compound & space group & case & method & remark & result \\
\hline
Al4Cu3Ni & Pmmm & +3.6% uniaxial strain along [100] & DFT (PBEsol) & doubtful & E(ε) − E(0) 2.839 meV/atom \\
CrFe4 & C2/m & +3.6% uniaxial strain along [001] & MACE-MPA-0 (machine-learned potential) & - & E(ε) − E(0) 13.01 meV/atom; uniaxial stress (tension positive) 9.588 GPa \\
Co4GeSi3 & P21 & +0.5% uniaxial strain along [001] & GFN1-xTB (tight binding) & - & E(ε) − E(0) 0.169 meV/atom; uniaxial stress (tension positive) 0.903 GPa \\
Hf4PtSi3 & Pm & +1.5% biaxial strain in the (001) plane & PET-OMat-S (machine-learned potential) & - & E(ε) − E(0) 6.030 meV/atom; average in-plane stress (tensile positive) 3.496 GPa \\
Bi2GeSnTe5 & R3m & -1% biaxial strain in the (0001) plane & DFT-LDA & - & E(ε) − E(0) 1.558 meV/atom; average in-plane stress (tensile positive) -0.806 GPa \\
O5TaV & P2_1/m & +6.75% shear strain between [100] and [010] & PET-OMAD-S (machine-learned potential) & - & E(ε) − E(0) 7.760 meV/atom; shearing stress 3.273 GPa \\
MnNi3O4 & P2/m & +1% biaxial strain in the (001) plane & rigid-ion Morse (force field) & - & E(ε) − E(0) 1.957 meV/atom; average in-plane stress (tensile positive) 3.172 GPa \\
ordered Si0.5Ge0.5 & Cm & +1.6% biaxial strain in the (010) plane & MACE-MPA-0 (machine-learned potential) & - & E(ε) − E(0) 5.460 meV/atom; average in-plane stress (tensile positive) 2.452 GPa \\
w-BN & P63mc & +2% uniaxial strain along [1-100] & DFT (PBE) & - & E(ε) − E(0) 6.441 meV/atom; uniaxial stress (tension positive) 17.20 GPa \\
GeO7Sc2Si & Cm & +1.5% biaxial strain in the (001) plane & MACE-MPA-0+D3(BJ) (machine-learned potential) & - & E(ε) − E(0) 3.161 meV/atom; average in-plane stress (tensile positive) 2.806 GPa \\
Hf3N2O3 & Cmcm & -2.25% uniaxial strain along [100] & PET-MAD-S 1.6 (machine-learned potential) & - & E(ε) − E(0) 5.075 meV/atom; uniaxial stress (tension positive) -5.018 GPa \\
Ba2O9SrTi3 & Cmmm & +2.4% uniaxial strain along [100] & DFT (PBE) & - & E(ε) − E(0) 5.819 meV/atom; uniaxial stress (tension positive) 6.195 GPa \\